{"compound": "In0.8125Ga0.1875As/Al0.625Ga0.375As0.5625Sb0.4375 interface, coherently strained to (001)-oriented InP", "method": "HSE06+SOC", "conduction-band offset (second layer minus the first layer) [eV]": 1.12, "valence-band offset (first layer minus the second layer) [eV]": 0.000391, "calculated Eg(first layer) [eV]": 0.421, "calculated Eg(second layer) [eV]": 1.54}
{"compound": "In0.875Ga0.125As/Al0.5Ga0.5As0.3125Sb0.6875 interface, coherently strained to (001)-oriented In0.375Al0.625As", "method": "HSE06+SOC", "conduction-band offset (second layer minus the first layer) [eV]": 1.06, "valence-band offset (first layer minus the second layer) [eV]": -0.283, "calculated Eg(first layer) [eV]": 0.376, "calculated Eg(second layer) [eV]": 1.15}
{"compound": "Al0.6875Ga0.3125N/GaN on GaN(10−10)", "method": "HSE06+SOC", "conduction-band offset (second layer minus the first layer) [eV]": -0.695, "calculated Eg(first layer) [eV]": 4.28, "calculated Eg(second layer) [eV]": 3.22}
{"compound": "In0.75Ga0.25As/Al0.625Ga0.375As0.75Sb0.25 interface, coherently strained to (001)-oriented In0.25Al0.75As", "method": "HSE06+SOC", "conduction-band offset (second layer minus the first layer) [eV]": 1.02, "valence-band offset (first layer minus the second layer) [eV]": 0.143, "calculated Eg(first layer) [eV]": 0.468, "calculated Eg(second layer) [eV]": 1.63}